Calculated properties

BeMgN₃Sb (P2₁)
functional: r²SCAN+rVV10
total magnetic moment per atom: 0.00 Bohr magnetons per atom

Li15Cu8Si8 (F-43m)
functional: r2SCAN
total magnetic moment per atom: 0.00 Bohr magnetons per atom

Ga2Al4O9 (C2/c)
functional: r2SCAN
total magnetic moment per atom: 0.00 Bohr magnetons per atom

Bi₃SbTh₅ (P6₃/mcm)
functional: r²SCAN+rVV10
total magnetic moment per atom: 0.00 Bohr magnetons per atom

MoO₂Cl₂·H₂O (P2₁/m)
functional: r2SCAN
total magnetic moment per atom: 0.00 Bohr magnetons per atom

Li2MgO2 (Pbcn)
functional: r2SCAN
total magnetic moment per atom: 0.00 Bohr magnetons per atom

Ir₂Tc (P2/m)
functional: r2SCAN
total magnetic moment per atom: 0.00 Bohr magnetons per atom

Cl₆SZn₄ (F-43m)
functional: r²SCAN+rVV10
total magnetic moment per atom: 0.00 Bohr magnetons per atom

B₅BeLuY₂ (Amm2)
functional: r2SCAN
total magnetic moment per atom: 0.00 Bohr magnetons per atom

B₂O₅Pb₂ (P-1)
functional: r2SCAN
total magnetic moment per atom: 0.00 Bohr magnetons per atom

CuSeCN (P63mc)
functional: r2SCAN
total magnetic moment per atom: 0.00 Bohr magnetons per atom

Tl3Mn5O14 (R-3m)
functional: r²SCAN+U
total magnetic moment per atom: 0.73 Bohr magnetons per atom

Ca₃SbTl₅ (P6₃/mcm)
functional: r2SCAN
total magnetic moment per atom: 0.00 Bohr magnetons per atom

Nb5Te4 (I4/m)
functional: r²SCAN+rVV10
total magnetic moment per atom: 0.00 Bohr magnetons per atom

CFK₃O₃ (R3m)
functional: r2SCAN
total magnetic moment per atom: 0.00 Bohr magnetons per atom

Be₂H₈Na₂Sr (R-3m)
functional: r²SCAN+rVV10
total magnetic moment per atom: 0.00 Bohr magnetons per atom